Simulation summary

crystal  case  functional  instantaneous restoring force experienced by O at time 5.55 fs [eV/Å]  instantaneous restoring force experienced by O at time 11.51 fs [eV/Å]  instantaneous restoring force experienced by O at time 17.35 fs [eV/Å]  instantaneous restoring force experienced by O at time 26.32 fs [eV/Å]  instantaneous restoring force experienced by O at time 37.54 fs [eV/Å]  instantaneous restoring force experienced by O at time 50.85 fs [eV/Å]
initially clean Ge(100)-p(2×2) (asymmetric dimers) with 3.1 O/nm² added  recoil ejection of O from the surface, O atom 0.13 Å below the topmost atom, with 2 O-Ge bonds to the surface, 7.963 eV recoil along the outward surface normal, 1.28 nm² cell, 0 K, single trajectory  r2SCAN molecular dynamics  2.06  4.17  4.44  2.19  1.18  0.80